Calculated properties

hybrid DFT (HSE06) predicts that Ti4B2SnPb (space group P2/m) has a ΔE_f of -0.5 eV atom⁻¹.
PET-MAD-S 1.6 (machine-learned potential) predicts that Al6N3As2Sb (space group Cm) has a ΔE_f of -0.7 eV atom⁻¹.
hybrid DFT (HSE06) predicts that hexagonal TaGe (space group P6_3/mmc) (remark: doubtful: it includes the strain energy of another functional's geometry) has a ΔE_f of -0.2 eV atom⁻¹.
DFT (LDA) predicts that cubic Cr6InSi (space group Pm-3) (remark: doubtful: it includes the strain energy of another functional's geometry) has a ΔE_f of 0.0 eV atom⁻¹.
rSCAN predicts that CdGeP2 chalcopyrite (remark: doubtful: it includes the strain energy of another functional's geometry) has a ΔE_f of -0.2 eV atom⁻¹. In the lab, it shows a formation enthalpy of -97.2 kJ/mol.
vdW-DF2 gives tetragonal YRh2GeP (space group I4mm) (remark: doubtful: it includes the strain energy of another functional's geometry) a ΔE_f of -0.7 eV atom⁻¹.
hybrid DFT (HSE06) predicts that In2Ga5P6Sb (space group R3m) has a ΔE_f of -0.4 eV atom⁻¹.
DFT (PBEsol) predicts that trigonal LuZrSbO6 (space group P312) has a ΔE_f of -2.7 eV atom⁻¹.
DFT (LDA) predicts that tetragonal Nb2MoCo (space group P4/mmm) (remark: doubtful: it includes the strain energy of another functional's geometry) has a ΔE_f of -0.1 eV atom⁻¹.
MACE-MPA-0 (machine-learned potential) predicts that cubic Sr2RuBiO6 (space group Fm-3m) has a ΔE_f of -1.9 eV atom⁻¹.
RPA@r2SCAN predicts that rhombohedral V3Mn3Sb2 (space group R32) has a ΔE_f of -0.1 eV atom⁻¹.
DFT (PBEsol) gives Ni5Cu (space group P-6m2) a ΔE_f of 0.0 eV atom⁻¹.